Computed values

A freestanding sheet of W2MoSe6 (keeping the W2MoS6 lattice) was studied in DFT-PBEsol, where its electron affinity χ equals 3.66 eV.
NbRuCoAl (space group No. 99) (-2.4% (001) biaxial strain, out-of-plane dimension fixed) was studied in DFT (LDA), where its density of states within about 0.2 eV of the Fermi energy equals 0.758 states/eV per atom and its average v_F equals 2.888 10⁵ m/s.
Sc5SbSe2Te7 (space group No. 156) was studied in DFT (LDA), where its cell volume per atom equals 27.0 Å³/atom.
Within DFT (LDA), InGa2AlSb4 (space group No. 8) (under an applied pressure of 6 GPa) is found to have a cell volume per atom of 27.1 Å³/atom.
Fe2CoCu (space group No. 139) was studied in WC, where its magnetization M equals 1.63 μ_B/atom.
Na2Cd3Se4 (space group No. 215) was studied in DFT-PBEsol (remark: doubtful), where its relative permittivity ε_r (electronic contribution, averaged over directions) equals 6.524.
Within PET-OMAD-S (machine-learned potential), TaV2MoCN3 (space group No. 156) is found to have a ΔE_f of -0.88 eV/atom.
Within LAK, Ba2ZrTiO6 (space group P4/mmm) (+3% uniaxial strain along [110], other dimensions held) is found to have a calculated minimum direct band gap of 2.879 eV.